Simulation summary

| Crystal | Space group | Method | Bulk modulus [GPa] |
|---|---|---|---|
| Ni8Co3GeP8O32 | P1 | r2SCAN+U | 103 |
| Ga15FeSi8Te8 | C2 | r2SCAN+rVV10 | 57 |
| InAuSc | P-62m | r2SCAN | 104 |
| K3BS3 | P2_1/c | r2SCAN+rVV10 | 21 |